Computed values

1. intermetallic Zr2Ir2Al3Ga (Cm, monoclinic): PBEsol volume 16.7 Å³ per atom
2. intermetallic Hf2Ti2Mn3Ir (Pmmm, orthorhombic), biaxially strained by +0.8% in the (100) plane: PBEsol lattice constant a 3.056 Å, lattice constant b 4.377 Å, lattice constant c 8.744 Å, density 11.50 g/cm³, mean distance to the nearest neighbour 2.638 Å, shortest distance from Mn to its first shell of neighbours 2.597 Å
3. Ga7N2P2Sb3 (R3m): PET-OMat-S (machine-learned potential) energy of formation 0.01 eV per atom
4. B1 cadmium selenide, uniaxial strain ∥ [001]: -1.5%: HSE06 (remark: doubtful) calculated smallest direct gap 1.802 eV [experiment: unstrained CdSe (hexagonal, P63mc): band gap 1.74 eV]
5. intermetallic Ni3Ag (Pm-3m, cubic): EAM (force field) longitudinal speed of sound in a polycrystal 4.324 km/s, transverse speed of sound in a polycrystal 2.006 km/s, elastic Debye temperature 287.2 K
6. scandium palladium antimonide (Sc2PdSb3) (P-4m2, tetragonal), biaxially strained by +0.75% in the (001) plane: SCAN+rVV10 volume 22.4 Å³ per atom
7. Ti4MoWSe2Te10 (Cm, monoclinic): r2SCAN calculated band gap 0.00 eV
8. intermetallic Ta5Mn4Ni (P4/mmm, tetragonal), biaxially strained by +1% in the (001) plane: PBEsol+DMFT largest lasting moment of a d shell in the paramagnet 0.190 μB, largest instantaneous moment of a d shell 1.763 μB, mass enhancement of the quasiparticles 1.248
9. magnesium cadmium selenide (MgCdSe2) (Amm2, orthorhombic), biaxially strained by +1% in the (100) plane: WC calculated band gap 1.25 eV
10. AlSe (I4/mmm), on the lattice of InSe: PBEsol mean distance to the nearest neighbour 2.520 Å, mean distance from the Al site to its 6 nearest neighbours 2.851 Å
11. rock-salt YSe (Fm-3m), +0.8% uniaxial strain along [001]: M06-SX density of states within about 0.2 eV of the Fermi level 0.401 states/eV per atom, mean Fermi velocity 10.55 10⁵ m/s, energy relative to the unstrained cell 0.826 meV/atom, uniaxial stress, positive in tension 1.500 GPa
12. helium (Im-3m, cubic): HSE06+D3 (remark: doubtful: two programs disagree under rVV10) volume 12.9 Å³ per atom
13. BAl4P4As (I-4): TASK mean electron mass 0.32 electron masses
14. intermetallic BaSn5 (P6/mmm, hexagonal): LDA (remark: doubtful: it includes the strain energy of another functional's geometry) energy of formation -0.35 eV per atom
15. intermetallic VIrRhCo (Pmmm, orthorhombic), at p = 4 GPa: AM05 density of states within about 0.2 eV of the Fermi level 0.607 states/eV per atom, mean Fermi velocity 4.175 10⁵ m/s
16. CS2 (Pnma), at 1.5 GPa: PBEsol+D3(BJ) calculated band gap 1.99 eV